Simulation summary

When Nb<sub>2</sub>NiSi<sub>2</sub> [P4/mbm] is calculated with PET-OMat-S (machine-learned potential), the lowest optical phonon at the zone centre (negative if imaginary) is 102.3 cm⁻¹.